Computed values

At the PBEsol level, MgHgO2 (space group C2/c) shows a mean electron mass of 0.48 electron masses.

At the PET-MAD-S 1.6 (machine-learned potential) level, In2Ga3As4Sb (space group R3m) shows a lowest optical phonon at the zone centre (negative if imaginary) of 34.64 cm⁻¹.

According to MACE-MPA-0 (machine-learned potential), tetragonal RePd₈ (space group I4/mmm) has an energy of formation of 0.0 eV per atom.

At the LDA level, trigonal Pb₂CaS₃ (space group P3̄m1) shows an elastic Debye temperature of 279.2 K.

According to PBEsol, monoclinic Ba₂CN₂Br₂ (space group C2/m) ((001) in-plane biaxial strain of -1.5%) has an energy relative to the unstrained cell of 1.623 meV/atom and a mean in-plane stress, positive in tension of -0.679 GPa.

At the vdW-DF2 level, cubic Cs₂KRhH₆ (space group Fm3̄m) shows a Poisson's ratio (Hill average) of 0.267, a longitudinal speed of sound in a polycrystal of 3.442 km/s, a transverse speed of sound in a polycrystal of 1.941 km/s and an elastic Debye temperature of 243.8 K.

According to rVV10, rhombohedral Zn₂SiGeSe₆ (space group R3) (under uniaxial strain of -1.5% in the [0001] direction) has a volume of 23 Å³ per atom.

According to GAM, hexagonal ZrPd₂In (space group P6₃/mmc) has an energy of formation of -0.4 eV per atom.

At the r²SCAN+D4 level, orthorhombic CsAuZnTe₂ (space group Cmme) shows an energy of formation of -0.7 eV per atom.

At the EAM (force field) level, FeSi-type PtAl (strained +2.25% in shear between [110] and [001]) (remark: without LO-TO splitting) shows a top optical phonon of 310 cm⁻¹.

At the HLE16 level, Sr2Y2AgAuSe2Te4 (space group Amm2) shows a calculated band gap of 1.6 eV.

According to PBEsol, rhombohedral AcTlSe₂ (space group R3̄m) has a static permittivity of 20.

At the PBEsol+DMFT level, hexagonal Hf₅TiS₆ (space group P6̄2m) ((0001) in-plane biaxial strain of +2%) shows a largest lasting moment of a d shell in the paramagnet of 0.000 μB, a largest instantaneous moment of a d shell of 1.578 μB and a mass enhancement of the quasiparticles of 1.041.

According to LDA, RuNiCu (space group P3m1) has a density of states within about 0.2 eV of the Fermi level of 1.113 states/eV per atom and a mean Fermi velocity of 3.187 10⁵ m/s.

At the PBEsol level, rhombohedral NbIr₃Si₄ (space group R3) shows an energy of formation of -0.5 eV per atom.

At the HSEsol level, trigonal La₃As₂Bi (space group P3̄m1) shows a lowest optical phonon at the zone centre (negative if imaginary) of 72.11 cm⁻¹.

At the PET-OMAD-S (machine-learned potential) level, trigonal Ga₂AsSb (space group P3m1) shows an elastic constant C44 of 24.84 GPa, a Poisson's ratio (Hill average) of 0.260, a Vickers hardness (empirical estimate) of 4.472 GPa, a longitudinal speed of sound in a polycrystal of 4.091 km/s, a transverse speed of sound in a polycrystal of 2.329 km/s and an elastic Debye temperature of 261.6 K.

According to LDA, rhombohedral AgMg₂Ga (space group R3m) has a mean Fermi velocity of 8.920 10⁵ m/s.

According to r²SCAN, tetragonal Co₅Al₄Ge (space group P4/mmm) (uniaxial ε_[001] = +1%, ε⊥ = 0) (remark: doubtful: the run may have ended in a false, metastable or unconverged electronic or spin state; without LO-TO splitting) has a top optical phonon of 362 cm⁻¹.

According to EAM (force field), triclinic Co₃Pt₆NiPd₂ (space group P1̄) has a bulk modulus of 253 GPa.

At the PBEsol level, orthorhombic InGa₂P₂Sb (space group Imm2) (uniaxial ε_[010] = -2.25%, ε⊥ = 0) shows a lowest optical phonon at the zone centre (negative if imaginary) of 37.69 cm⁻¹.

At the MACE-MPA-0+D3(BJ) (machine-learned potential) level, monoclinic La₂ScSbTe₆ (space group Cm) shows a shear modulus (Hill average) of 14.16 GPa, a Young's modulus (Hill average) of 36.24 GPa and a Poisson's ratio (Hill average) of 0.280.

At the HSE06 level, GeNi3Si2 (space group P4mm) (on the lattice of PtNi3Si2) shows a density of states within about 0.2 eV of the Fermi level of 0.303 states/eV per atom.

According to PET-OMat-S (machine-learned potential), tetragonal Rh₄IrAl₅ (space group P4/mmm) (remark: without LO-TO splitting) has a top optical phonon of 400 cm⁻¹.

According to MS0, tetragonal TiVCo₂As₂ (space group P4̄m2) has a volume of 14 Å³ per atom.

According to r²SCAN, trigonal Ca₃As₂ (space group P3̄m1) (remark: doubtful: it relaxed to a cell whose proportions differ from the given one's by over 8%) has an energy of formation of -1.4 eV per atom.

At the r²SCAN level, La2SbSe (space group R-3m) (on the lattice of La2AsSe) shows a resistivity at 300 K of 23 μΩ cm.

At the CHGNet 0.3.0 (machine-learned potential) level, rhombohedral Y₂In₂GaN₅ (space group R3̄m) shows a lowest optical phonon at the zone centre (negative if imaginary) of -200.5 cm⁻¹.

At the PBEsol level, rhombohedral Mg₂Cd₃Se₃Te₂ (space group R3m) (under uniaxial strain of -2.4% in the [0001] direction) shows an energy relative to the unstrained cell of 2.792 meV/atom and a uniaxial stress, positive in tension of -1.224 GPa.

According to SCAN0, tetragonal K₂CdSnS₄ (space group I4̄2m) ((110) in-plane biaxial strain of +1.5%) has a calculated band gap of 4.1 eV. In the lab, unstrained K2CdSnS4 (monoclinic) shows a band gap of 2.2 eV.

According to r²SCAN, rhombohedral BaCa₂SeO₆ (space group R3̄) ((0001) in-plane biaxial strain of +1%) has an energy relative to the unstrained cell of 2.112 meV/atom and a mean in-plane stress, positive in tension of 2.339 GPa.

At the HISS level, rhombohedral Lu₂PbBr₂ (space group R3̄m) shows a calculated smallest direct gap of 1.259 eV.